DFT results

HSE06 on r2SCAN geometries predicts that an O atom (bonded to 3 Zn; 3.15 Å from the defect) at interstitial H (charge -1; as H on metal; nearest metals Zn at 1.7 Å, Zn at 1.7 Å, Zn at 2.6 Å, Ga at 2.7 Å and Zn at 2.7 Å) in amorphous Ga-Zn oxide (Ga:Zn = 1:2) (remark: such values missed their lab check; a learned potential made the glass; usually not the lowest form at this charge) has a quadrupole coupling C_Q of ¹⁷O of 5.05 MHz. r2SCAN with half a core hole predicts that an O atom (neighbours Ga at 1.81 Å (which has 4 O), Zn at 1.93 Å (4 O), Zn at 1.95 Å (4 O)) in amorphous InGaZnO4 of low density (5.24 g/cm³) (defect-free, quenched sample 5, 1 eV broadening, energy scale calibrated to ZnO's measured peak) (remark: such values missed their lab check; a learned potential made the glass) has an onset of the O K-edge absorption (where the cross-section reaches 0.25 Mb) of 532.19 eV, a centroid of the O K-edge absorption (over 528 to 548 eV) of 539.24 eV, a peak energy of the O K-edge absorption (1st of 3 peaks) of 533.7 eV, a peak energy of the O K-edge absorption (2nd of 3 peaks) of 536.5 eV and a peak energy of the O K-edge absorption (3rd of 3 peaks) of 538.7 eV. HSE06 on r2SCAN geometries gives an In atom (bonded to 4 O; to 5 O without the defect; 2.53 Å from the defect) at an O vacancy holding one H (charge +1; as H on metal; the missing O was bonded to 4 In; nearest metals In at 2.2 Å, In at 2.2 Å, In at 2.5 Å, In at 2.6 Å and Ga at 3.6 Å) in amorphous In-Ga-O with In:Ga = 2:1 (remark: such values missed their lab check, which had only other elements; a learned potential made the glass; the sign means little, as η is near 1) a quadrupole coupling C_Q of ¹¹⁵In of 277 MHz. r2SCAN+rVV10 gives a lone Rh ad-atom on Al(100) (remark: this method missed its lab check on metal adatoms; the adatom is metastable, as it's lower once it enters or rearranges the surface; the adatom is partly embedded, or the surface buckles under it) an adsorption energy from the free atom (negative if bound) of -7.116 eV. RPBE//rev-vdW-DF2 predicts that dmap adsorbed on Al/Ni-terminated NiAl(110) precovered with 2.4 dmap per nm² (1.64 nm² cell, dmap: 1-dimethylamino-2-propoxide) (remark: the same calculation in rev-vdW-DF2 missed its lab check on clean surfaces; the layer rearranges into a higher form than its reference, and a lower one may exist; the layer has a lower arrangement that the search missed) has a formation energy (against CH4(g), H2O(g), NH3(g) and H2(g)) of 6.35 eV. HSE06 ΔSCF gives an O atom (bonded to 3 Al at 1.83 to 1.85 Å; 2.3 Å from the defect's centre; 2.7 Å into the amorphous Al2O3 from the interface) at an O vacancy (charge 0; 2.8 Å into the amorphous Al2O3 from the interface) in a stack of Al2O3 on Si(001) (remark: atoms' shifts narrowly missed their lab check; one small model of the interface) a core-level O 1s binding-energy shift (relative to the mean line inside the amorphous Al2O3 without the defect) of -0.20 eV. r²SCAN gives an O atom (bonded to 5 In; 3.56 Å from the defect) at an O vacancy (charge 0; the missing O was bonded to 3 In and 1 Ga; nearest metals Ga at 1.6 Å, In at 2.1 Å, In at 2.3 Å, In at 2.6 Å and In at 3.2 Å) in amorphous In-Ga-O with In:Ga = 1:1 (remark: such values missed their lab check; a learned potential made the glass) a quadrupole coupling C_Q of ¹⁷O of 1.91 MHz and a field-gradient asymmetry η of 0.41. PBE0-D3(BJ)//ωB97X-D3(BJ) gives the reactant-side complex (gas-phase ligand exchange, Sc(C<sub>2</sub>H<sub>5</sub>)<sub>2</sub>Br + Zn(C<sub>2</sub>H<sub>5</sub>)<sub>2</sub> → Sc(C<sub>2</sub>H<sub>5</sub>)<sub>3</sub> + Zn(C<sub>2</sub>H<sub>5</sub>)Br) (multiplicity: singlet) (remark: not checked against measurements) an enthalpy at 298 K relative to the separated reactants of -109.5 kJ/mol. r²SCAN gives Ir at the Al position (IrAl) in Al<sub>7</sub>BN<sub>8</sub> (Cm) (alloy with ordered site occupancy, 4b crystallographic site with 4 adjacent nitrogen atoms, 1.90 Å away on average) a distance from the Ir atom to its nearest neighbour, N (charge +3) of 1.83 Å, a displacement of the Ir atom from the lattice site (charge +3) of 0.22 Å, a distance from the Ir atom to its nearest neighbour, N (charge +2) of 1.86 Å, a displacement of the Ir atom from the lattice site (charge +2) of 0.26 Å, a distance from the Ir atom to its nearest neighbour, N (charge +1) of 1.98 Å and a displacement of the Ir atom from the lattice site (charge +1) of 0.24 Å. rev-vdW-DF2 predicts that SiHI<sub>2</sub>* on ScSi(010) (Sc/Si termination, cell with c < a < b) (remark: some starts fell apart, so it may be short-lived) has a net Bader charge on the adsorbate of -1.02 e, a work function change on adsorption (one adsorbate per 1.16 nm²) of 0.77 eV and a highest harmonic wavenumber of the adsorbate of 1989 cm-1. r2SCAN+rVV10 gives Li-Ta co-doped h-BN-like GaN (8.33% Li, 8.33% Ta of cation sites), constrained to be planar (no applied stress, one SQS realization with cell contents Ga<sub>40</sub>Li<sub>4</sub>Ta<sub>4</sub>N<sub>48</sub>) an effective coordination number of Ga of 3.7, a mean bond length of Ga of 1.953 Å, an effective coordination number of Li of 3.6, a mean bond length of Li of 2.039 Å, an effective coordination number of Ta of 4.2 and a mean bond length of Ta of 1.979 Å. rev-vdW-DF2//r2SCAN+rVV10 gives the removal of one surface atom as ZrBr4(g) on initially bare ZrN(100), after adsorbing 14.3 Br per nm² (0.84 nm² cell) (remark: not checked against measurements; a rebuilt layer, which a real surface needn't reach; an upper bound; its electronic state is in doubt) a removal energy (at the easiest site found, with any ligands taken from the surface) of 5.70 eV. r2SCAN ΔSCF on r2SCAN+rVV10 geometries predicts that a C atom (in C6H18N3Zr; bonded to 3 H and N; one of 6 alike) of the adsorbed product of the step Zr(NMe2)4 → Zr(NMe2)3* + NMe2* on pristine TiN(100) (adsorption density 0.86 nm⁻²) (remark: not checked against measurements; the program warned about the relaxation's electronic state; the product may have lower forms) has an initial-state part of the C 1s shift (relative to C bonded to 3 H and N in gaseous Zr(NMe2)4, a mean over 8 such atoms, after adding the adsorbate-free surface's work function) of 0.47 eV. B2GP-PLYP-D3(BJ)//ωB97X-D3(BJ) predicts that the gas-phase DEA channel SeH(NiPr<sub>2</sub>) + e⁻ → SeH⁻ + NiPr<sub>2</sub> (remark: not checked against measurements) has a thermochemical threshold energy at 0 K of -0.14 eV. r2SCAN+rVV10 gives MeOH adsorbed on Si(100)-(2×1), with one Br on each dimer atom (molecularly adsorbed at 0.85 per nm²) a net Bader charge on the adsorbate of -0.01 e and a vacuum level shift on adsorption of 0.06 eV. HSE06 on r2SCAN+rVV10 geometries predicts that wurtzite AlN co-doped with Mg (25% of cation sites) and V (12.5% of cation sites) (stress-free, single Al<sub>30</sub>Mg<sub>12</sub>V<sub>6</sub>N<sub>48</sub> special quasirandom structure, collective polarization reversal through the hexagonal-BN-like intermediate) (remark: not checked against measurements) has a switching barrier of 88.6 meV per formula unit.